Calculations on CuHg2Se3 in Imm2, #44 with Meep, on r²SCAN yield an extinction ratio of the wire grid at 365 nm of 13.4 dB and a wire grid polarizer transmission (365 nm) of 68 %.